bismuthinite (Bi2S3) (Pnma, #62) | r2SCAN+D3(BJ) | hole conductivity effective mass (directional harmonic mean): 1.749 mₑ
Ba2CaGa2P4 (barium calcium gallium phosphide) (C2/m, #12) | TASK (remark: doubtful) | hole conductivity effective mass (directional harmonic mean): 0.897 mₑ
Al5NP3As (Imm2, #44) | TASK (remark: doubtful) | hole conductivity effective mass (directional harmonic mean): 0.459 mₑ
Ba4SbAsH2 (Imma) | mBEEF | hole conductivity effective mass (directional harmonic mean): 0.465 mₑ
In2Ga4Te3SSe2 (Cm, #8) | rev-vdW-DF2 | hole conductivity effective mass (directional harmonic mean): 0.705 mₑ | mixing energy relative to InGa2Te2Se and InGa2S2Se in the Cm structure: 14.26 meV atom⁻¹
AlGa3S4Se2 (Cm) | DFT (PBEsol) | hole conductivity effective mass (directional harmonic mean): 0.668 mₑ | modulus of rigidity (Hill average): 18.87 GPa | Hill-averaged Young's modulus: 46.36 GPa | maximum phonon frequency at Γ (simulation cell): 457.5 cm^-1 | mixing energy relative to Ga2S2Se and Al2S2Se in the I41md structure: 1.105 meV atom⁻¹ | ν_VRH: 0.228
YGaI4 (yttrium gallium iodide) (C2/m, #12) | TASK | hole conductivity effective mass (directional harmonic mean): 0.555 mₑ
Au4ZnCdSi2Se8 (Pm, #6) | DFT (r2SCAN) (remark: doubtful) | hole conductivity effective mass (directional harmonic mean): 0.547 mₑ
ZnIn2S4 (zinc indium sulfide) (P-42m, #111) | DFT (LDA) | hole conductivity effective mass (directional harmonic mean): 0.381 mₑ
CuAl2AsSe2 (I-4m2, #119) | vdW-DF2 | hole conductivity effective mass (directional harmonic mean): 0.334 mₑ
Tl2HgSe2 (Pbam) | DFT (r2SCAN) | hole conductivity effective mass (directional harmonic mean): 1.539 mₑ
HfZr7N8O4 (Imm2, #44) | DFT (r2SCAN) (remark: doubtful) | hole conductivity effective mass (directional harmonic mean): 0.618 mₑ
K2LaO6At (Fm-3m, #225) | DFT (r2SCAN) (remark: doubtful) | hole conductivity effective mass (directional harmonic mean): 2.242 mₑ
LiBS2 (I-42d) | hybrid DFT (HSE06) | hole conductivity effective mass (directional harmonic mean): 0.472 mₑ
PbMn2Br6 (C2/m) | r2SCAN+D3(BJ) (remark: doubtful) | hole conductivity effective mass (directional harmonic mean): 1.579 mₑ
CsPdC2N2Br (I4/mmm, #139) | DFT (PBEsol) | hole conductivity effective mass (directional harmonic mean): 1.001 mₑ | maximum phonon frequency at Γ (simulation cell): 2257 cm^-1